Task: estimate the r²SCAN+rVV10 result for Ni(H2PO2)2·6H2O (C2/c, No. 15).
Answer: energy of formation -1.1 eV/atom

Task: estimate the r2SCAN result for Ca8Mg2Ag (C2/m, No. 12).
Answer: colour CIELAB (L*) 86, colour CIELAB (a*) 1, colour CIELAB (b*) 11 and colour CIELAB (C*) 11